Compound	Symmetry	Case	Functional	Remark	Result
Au₂AgSn	P4/mmm	Pd on the Ag site, 1 in 8	MACE-MPA-0 (machine-learned potential)	-	substitution energy -0.42 eV
magnesium aluminum oxide	I4₁/amd	W on the Mg site, 1 in 4	HSE06	doubtful: it includes the strain energy of another functional's geometry	substitution energy 9.46 eV
Ba₃Fe₂PbO₉	P-3m1	-	PBEsol	-	average DOS within approximately ±0.4 eV of the Fermi level 0.293 states/eV per atom; spin polarisation in the vicinity of the Fermi level -29.59 %; largest local spin magnetic moment μ_spin 2.994 Bohr magnetons
Y4Rh3Pt	P4/mmm	neutral Rh vacancy (site 3 of 3), 32-atom cell, from the pure elements	r²SCAN	-	formation enthalpy 1.53 eV
Mg₅ZnO₆	P4/mmm	Ga on the Zn site, 1 in 4	r²SCAN	-	unit cell dimension a 2.991 Å; cell parameter along the c axis 12.71 Å; ⟨d⟩ from the doped site to its 6 NNs 2.072 Å; volume change per atom 1.149 %
tellurium	Pm-3m	(001) slab, 9.7 Å film	HSE06	doubtful: it includes the strain energy of another functional's geometry	surface energy 0.12 J/m²
AlB2-type TaB2	P6/mmm	Ce substituting for Ta, 12.5% Ce	HSEsol+SOC	-	average DOS within approximately ±0.4 eV of the Fermi level 0.304 states/eV per atom
Pt6Ag2Zn	Fmmm	-	HSE06	-	computed band gap Eg 0.00 eV